Computed values

compound; space group; functional; free f ion's effective moment at 300 K [μB]
RbK2TmV2O8; P-3m1; the free ion's multiplets; 7.6